Calculated properties

Task: estimate the GGA-PBEsol result for ordered Zr0.5Ti0.5PtSi (space group #160).
Answer: conduction-band effective mass 0.44 m_e